{"compound": "Si₀.₅Ge₀.₅(100)(2×1)-H with all dimer atoms singly H-terminated", "system": "reaction Si-H* + Hf(NMe2)4 → Si-Hf(NMe2)3* + HNMe2 (ligand exchange on a hydrogen-ended surface), 1.22 nm² cell", "method": "ωB97M-V//r2SCAN+rVV10", "remark": "not checked against measurements; one random arrangement of the alloy", "E_ads of the unreacted molecule (negative = bound) [eV]": -0.81, "energy change on going from the separated reactants to the separated products [eV]": -0.21, "E(adsorbed products) − E(separated reactants), before desorption [eV]": -0.59, "desorption energy of the gas-phase product [eV]": 0.37}
{"compound": "α-cristobalite SiO2(101) with 4.9 single silanols per nm²", "system": "etch step (*O)3SiF + HBr(g) → (*O)2SiBrF + *OH (HBr breaking the Si-O back bond), 1.63 nm² cell", "method": "rev-vdW-DF2//r2SCAN+rVV10", "remark": "not checked against measurements", "adsorption energy ΔE_ads of the unreacted species (more negative = more strongly bound) [eV]": -0.29, "product energy relative to the separated reactants [eV]": 0.86, "product energy relative to the separated reactants at the best site found [eV]": 0.15}
{"compound": "clean Si(100)-p(2×2) with buckled dimers", "system": "reaction AlMe2(OiPr) → AlMe(OiPr)* + Me* (dissociative adsorption), 1.18 nm² cell", "method": "r2SCAN+rVV10", "remark": "not checked against measurements", "E_ads of the unreacted molecule (negative = bound) [eV]": -2.88, "reaction energy from separated reactants to product [eV]": -3.48, "energy of the product at the best site found, relative to the separated reactants [eV]": -3.57}
{"compound": "clean Si(001)-2×1, with one C atom just under the site", "system": "reaction Si2H6(g) → Si2H5* + H* (dissociative adsorption) at the two atoms of one dimer (bare Si and bare Si), 2.36 nm² cell", "method": "rev-vdW-DF2//r2SCAN+rVV10", "remark": "not checked against measurements", "E_ads of the unreacted molecule (negative = bound) [eV]": -0.58, "reaction energy from separated reactants to product [eV]": -2.30}